DFT results

amorphous InGaZnO4 generated with a cooling rate of 270 K/ps, O vacancy (charge +1; the missing O was bonded to 2 In, 1 Ga and 1 Zn; nearest metals Ga at 1.9 Å, Zn at 2.0 Å, In at 2.2 Å, In at 2.3 Å and In at 3.7 Å) by r2SCAN meta-GGA (remark: not checked against measurements; a learned potential made the glass; it may ionize in a larger cell; this form is never the stable one in HSE06) → standard deviation of the whole ESR pattern from In, Ga and H hyperfine splittings 177.3 mT, standard deviation of the whole ESR pattern from In, Ga and H hyperfine splittings (without the nucleus that adds most) 91.4 mT, participation ratio of the spin (as a share of a cell of about 170 atoms) 0.161